{"formula": "SrPtIn", "sg": "Pnma, no. 62", "xc": "r2SCAN+rVV10", "elongation of the equilibrium shape": 1.03, "flatness of the equilibrium shape": 1.1, "share of the equilibrium shape on its main form of face [%]": 33, "mean surface energy of the equilibrium shape [J/m²]": 0.94, "formation energy of a 5 nm particle [eV per atom]": -0.686, "sphericity of the equilibrium shape": 0.95}
{"formula": "Zr3CTe", "sg": "Cmcm, no. 63", "xc": "r2SCAN+rVV10", "elongation of the equilibrium shape": 1.19, "flatness of the equilibrium shape": 1.41, "share of the equilibrium shape on its main form of face [%]": 32, "mean surface energy of the equilibrium shape [J/m²]": 1.57, "formation energy of a 5 nm particle [eV per atom]": -0.687, "sphericity of the equilibrium shape": 0.90}
{"formula": "Cu2SiSe2S", "sg": "Imm2, no. 44", "xc": "r2SCAN+rVV10", "elongation of the equilibrium shape": 1.33, "flatness of the equilibrium shape": 1.288, "share of the equilibrium shape on its main form of face [%]": 32, "mean surface energy of the equilibrium shape [J/m²]": 0.41, "formation energy of a 5 nm particle [eV per atom]": -0.309, "sphericity of the equilibrium shape": 0.86}
{"formula": "CeRhAl4Si2", "sg": "P4/mmm", "xc": "DFT (r2SCAN)", "elongation of the equilibrium shape": 1, "flatness of the equilibrium shape": 1.344, "mean surface energy of the equilibrium shape [J/m²]": 1.17, "formation energy of a 5 nm particle [eV per atom]": -0.499, "sphericity of the equilibrium shape": 0.93}
{"formula": "Hg5Cd2", "sg": "C2/m", "xc": "r2SCAN+rVV10", "elongation of the equilibrium shape": 1.18, "flatness of the equilibrium shape": 1.002, "share of the equilibrium shape on its main form of face [%]": 28, "mean surface energy of the equilibrium shape [J/m²]": 0.55, "formation energy of a 5 nm particle [eV per atom]": 0.103, "sphericity of the equilibrium shape": 0.94}
{"formula": "W3B2", "sg": "P4/mbm, no. 127", "xc": "DFT (r2SCAN)", "elongation of the equilibrium shape": 1, "flatness of the equilibrium shape": 1.06, "mean surface energy of the equilibrium shape [J/m²]": 2.95, "formation energy of a 5 nm particle [eV per atom]": -0.011, "sphericity of the equilibrium shape": 0.95}
{"formula": "CoO2", "sg": "P42/mnm", "xc": "DFT (r2SCAN)", "elongation of the equilibrium shape": 1.3, "flatness of the equilibrium shape": 1, "share of the equilibrium shape on its main form of face [%]": 52, "mean surface energy of the equilibrium shape [J/m²]": 1.434, "formation energy of a 5 nm particle [eV per atom]": -1.015, "sphericity of the equilibrium shape": 0.90}
{"formula": "Sc4SiS2", "sg": "Cmcm", "xc": "DFT (r2SCAN)", "elongation of the equilibrium shape": 1.08, "flatness of the equilibrium shape": 1.073, "share of the equilibrium shape on its main form of face [%]": 45, "mean surface energy of the equilibrium shape [J/m²]": 1.06, "formation energy of a 5 nm particle [eV per atom]": -1.320, "sphericity of the equilibrium shape": 0.92}
{"formula": "Sc2Fe3Si", "sg": "P63/mmc", "xc": "DFT (r2SCAN)", "elongation of the equilibrium shape": 1, "flatness of the equilibrium shape": 1.03, "share of the equilibrium shape on its main form of face [%]": 27, "mean surface energy of the equilibrium shape [J/m²]": 2.04, "formation energy of a 5 nm particle [eV per atom]": -0.208, "sphericity of the equilibrium shape": 0.98}
{"formula": "Zn2AuAlS4", "sg": "I-42m, no. 121", "xc": "r2SCAN+rVV10", "elongation of the equilibrium shape": 1.09, "flatness of the equilibrium shape": 1, "share of the equilibrium shape on its main form of face [%]": 50, "mean surface energy of the equilibrium shape [J/m²]": 0.57, "formation energy of a 5 nm particle [eV per atom]": -0.748, "sphericity of the equilibrium shape": 0.93}
{"formula": "MnCo5Al2", "sg": "I4/mmm, no. 139", "xc": "DFT (r2SCAN)", "elongation of the equilibrium shape": 1.024, "flatness of the equilibrium shape": 1, "mean surface energy of the equilibrium shape [J/m²]": 2.39, "formation energy of a 5 nm particle [eV per atom]": -0.075, "sphericity of the equilibrium shape": 0.95}
{"formula": "InHf4N3", "sg": "P6_3/mmc, no. 194", "xc": "DFT (r2SCAN)", "elongation of the equilibrium shape": 1.03, "flatness of the equilibrium shape": 1, "mean surface energy of the equilibrium shape [J/m²]": 1.86, "formation energy of a 5 nm particle [eV per atom]": -1.310, "sphericity of the equilibrium shape": 0.94}
{"formula": "SrMg6Zn3", "sg": "P21/m", "xc": "r2SCAN+rVV10", "elongation of the equilibrium shape": 1.04, "flatness of the equilibrium shape": 1.02, "share of the equilibrium shape on its main form of face [%]": 20, "mean surface energy of the equilibrium shape [J/m²]": 0.86, "formation energy of a 5 nm particle [eV per atom]": 0.061, "sphericity of the equilibrium shape": 0.95}
{"formula": "Tm3Co2Si7", "sg": "Cmmm, no. 65", "xc": "DFT (r2SCAN)", "elongation of the equilibrium shape": 1.09, "flatness of the equilibrium shape": 1.002, "mean surface energy of the equilibrium shape [J/m²]": 1.31, "formation energy of a 5 nm particle [eV per atom]": -0.469, "sphericity of the equilibrium shape": 0.92}
{"formula": "CoZn4", "sg": "I4/m, no. 87", "xc": "r2SCAN+rVV10", "elongation of the equilibrium shape": 1, "flatness of the equilibrium shape": 1.002, "mean surface energy of the equilibrium shape [J/m²]": 1.43, "formation energy of a 5 nm particle [eV per atom]": 0.119, "sphericity of the equilibrium shape": 0.92}
{"formula": "CaZn2As2", "sg": "P-3m1", "xc": "r2SCAN+rVV10", "elongation of the equilibrium shape": 1, "flatness of the equilibrium shape": 1.03, "share of the equilibrium shape on its main form of face [%]": 84, "mean surface energy of the equilibrium shape [J/m²]": 0.63, "formation energy of a 5 nm particle [eV per atom]": -0.687, "sphericity of the equilibrium shape": 0.84}